According to DSH, cubic CaSiO3 perovskite (-1% [001] uniaxial strain) has a theoretical smallest direct gap of 8.426 eV.